Computed values

Within r2SCAN+rVV10 with HSE06 band edges, Fm-3m Au(110) on Cmc21 K2S3(100), fit 2 (remark: this method failed a lab check: a barrier's change between two metals on one substrate) is found to have a Φ_Bn of 1.12 eV and a Φ_Bp of 1.25 eV. a Fm3̄m TiN (100)/R3̄m KNdS₂ (101̄4) Schottky contact was studied in r2SCAN+rVV10 with HSE06 band edges (remark: this method failed a lab check: a barrier's change between two metals on one substrate; 4f levels left out), where its Φ_Bn equals 0.275 eV and its Φ_Bp equals 2.80 eV. Within r2SCAN+rVV10 with HSE06 band edges, a P6̄m2 LiPd (101̄1)/P3̄1m CaSb₂O₆ (112̄0) Schottky contact (remark: this method failed a lab check: a barrier's change between two metals on one substrate) is found to have a Φ_Bn of 1.63 eV and a Φ_Bp of 3.17 eV. a Fm3̄m Cu (100)/C2/c LuNbO₄ (010) Schottky contact was studied in r2SCAN+rVV10 with HSE06 band edges (remark: this method failed a lab check: a barrier's change between two metals on one substrate), where its Φ_Bn equals 0.581 eV and its Φ_Bp equals 4.62 eV. the rock salt-type KBr (001)/Mg (0001) interface was studied in r2SCAN+rVV10 with HSE06 band edges, where its Φ_Bn equals 2.24 eV. Within r2SCAN+rVV10 with HSE06 band edges, the ZrO₂ (111) (baddeleyite type)/Ag (001) interface is found to have a Φ_Bn of 1.20 eV. Within r2SCAN+rVV10 with HSE06 band edges, a Pnma IrGe (001)/P4/nmm WO₃ (001) Schottky contact (remark: this method failed a lab check: a barrier's change between two metals on one substrate) is found to have a Φ_Bn of -0.390 eV and a Φ_Bp of 2.05 eV. Within r2SCAN+rVV10 with HSE06 band edges, a P6₃/mmc Zr (0001)/P4/nmm SnO (001) Schottky contact (remark: this method failed a lab check: a barrier's change between two metals on one substrate) is found to have a Φ_Bn of -0.236 eV and a Φ_Bp of 0.478 eV. Within r2SCAN with HSE06 band edges, BAs (001) with a Sc overlayer (remark: this method failed a lab check: a barrier's change between two contacts on one III–V crystal; this method failed a lab check: a barrier's change between two nitrides or other such compounds on Si or Ge) is found to have a Φ_Bn of 0.748 eV and a Φ_Bp of 1.01 eV. Pnma Co2Si(100) on R-3m BaNiF6(10-10) was studied in r2SCAN+rVV10 with HSE06 band edges (remark: this method failed a lab check: a barrier's change between two metals on one substrate), where its Φ_Bn equals 0.505 eV and its Φ_Bp equals 3.48 eV. the TiO₂ (101) (anatase type)/Cu₃Au (111) interface was studied in r2SCAN+rVV10 with HSE06 band edges, where its Φ_Bn equals 0.207 eV. Within r2SCAN+rVV10 with HSE06 band edges, a P4₂/mnm TaO₂ (110)/C2/c LaNbO₄ (010) Schottky contact (remark: this method failed a lab check: a barrier's change between two metals on one substrate) is found to have a Φ_Bn of 0.768 eV and a Φ_Bp of 4.49 eV.